Simulation summary

- BaPbTiSnO6 in Imm2: DFT (PBE) (remark: doubtful: the cell and its end members may not have kept one structure) energy of mixing from Pb2TiSnO6 and Ba2TiSnO6 in the I4mm structure 20.41 meV/atom